Simulation summary

Within HSE06, ordered Cs<sub>1.5</sub>K<sub>0.5</sub>ZnBr<sub>4</sub> (P-3m1, trigonal) is found to have a theoretical electronic band gap of 5.14 eV. ordered Rb<sub>0.5</sub>Li<sub>0.5</sub>Br (Cmcm, orthorhombic) was studied in GW (G0W0 from r2SCAN), where its theoretical electronic band gap equals 7.33 eV. ordered Mg<sub>2.5</sub>Zn<sub>0.5</sub>Ga<sub>2</sub> (P4/mmm, tetragonal) was studied in r2SCAN, where its theoretical electronic band gap equals 0.00 eV. Sr2AlPaO6 (P21/c) was studied in r2SCAN, where its theoretical electronic band gap equals 3.79 eV. Within r2SCAN, Ba<sub>4</sub>SrIn<sub>6</sub> (P-6m2, hexagonal) is found to have a theoretical electronic band gap of 0.00 eV. Within HSE06, LiYPtGe (F-43m) is found to have a theoretical electronic band gap of 1.08 eV. HfTaNb<sub>2</sub> (P4/mmm, tetragonal) was studied in r2SCAN, where its theoretical electronic band gap equals 0.00 eV. Within r2SCAN+U+rVV10, MnBr<sub>3</sub> (manganese tribromide) (P-1, triclinic) is found to have a theoretical electronic band gap of 0.64 eV. tetragonal CrPd6Rh (No. 123) was studied in r2SCAN, where its theoretical electronic band gap equals 0.00 eV. Within HSE06, Li<sub>2</sub>Mn<sub>3</sub>PuS<sub>6</sub> (C2/m, monoclinic) is found to have a theoretical electronic band gap of 1.14 eV. Tl<sub>3</sub>CrNp<sub>2</sub>S<sub>6</sub> (C2/m, monoclinic) was studied in HSE06, where its theoretical electronic band gap equals 0.89 eV. RbTaSi<sub>3</sub>O<sub>9</sub> (P-6c2, hexagonal) was studied in HSE06, where its theoretical electronic band gap equals 6.03 eV. Cs<sub>3</sub>Sm<sub>2</sub>TbSe<sub>6</sub> (C2/m, monoclinic) was studied in HSE06 (remark: 4f levels left out), where its theoretical electronic band gap equals 2.55 eV. MnGa2PoO8 (Cmmm) was studied in HSE06, where its theoretical electronic band gap equals 1.33 eV. Mg<sub>2</sub>CuAgBi<sub>2</sub> (Pm, monoclinic) was studied in r2SCAN, where its theoretical electronic band gap equals 0.00 eV. Within HSE06, C10H13BrO2 (P21) is found to have a theoretical electronic band gap of 4.39 eV. La<sub>4</sub>Ce<sub>3</sub>TbN<sub>8</sub> (R-3m, rhombohedral) was studied in HSE06 (remark: 4f levels left out), where its theoretical electronic band gap equals 0.00 eV. Within HSE06, monoclinic Na3Pr2Se6Tm (No. 12) (remark: 4f levels left out) is found to have a theoretical electronic band gap of 2.56 eV. Within HSE06, Rb<sub>2</sub>NiAs<sub>2</sub> (Cmcm, orthorhombic) is found to have a theoretical electronic band gap of 1.56 eV. LiInTeSe (I212121) was studied in HSE06, where its theoretical electronic band gap equals 2.40 eV. Within r2SCAN, FeCo8 (I4/mmm) is found to have a theoretical electronic band gap of 0.00 eV. Within HSE06, K<sub>2</sub>PaSb<sub>2</sub>Se<sub>6</sub> (C2/m, monoclinic) is found to have a theoretical electronic band gap of 2.10 eV. Within r2SCAN, ordered Ba<sub>0.25</sub>Sr<sub>0.25</sub>Ca<sub>0.5</sub>Ag (R-3m, rhombohedral) is found to have a theoretical electronic band gap of 0.00 eV. Within HSE06, In<sub>2</sub>Se (indium(I) selenide) (P6<sub>3</sub>/mmc, hexagonal) is found to have a theoretical electronic band gap of 0.00 eV.